- amorphous InGaZnO4 of low density (4.75 g/cm³), In atom (bonded to 5 O and 1 H; to 6 O without the defect; 1.91 Å from the defect) at an O vacancy holding one H (charge +1; as H on metal; the missing O was bonded to 1 In and 3 Zn; nearest metals Zn at 1.9 Å, In at 1.9 Å, Zn at 2.0 Å, Zn at 3.1 Å and Zn at 3.2 Å): DFT (r2SCAN) (remark: not checked against measurements; a learned potential made the glass; without the cell's charged background, about 0.2 eV higher per unit of positive charge; with the core hole its sign may differ) initial-state In 1s binding-energy shift (relative to its element's mean in the defect-free film) 0.47 eV, initial-state In 1s binding-energy shift (relative to the same atom without the defect) 0.19 eV